DFT results

β-arsenic telluride (R-3m), point defect Lu_Te (3-fold site), site fraction 1/21 by rVV10 -> substitution energy -1.18 eV